First-principles data

When Mg2CdZnO4 (P-4m2) (+2% biaxial strain in the (001) plane) is calculated with sX-LDA, the calculated minimum direct band gap is 2.788 eV.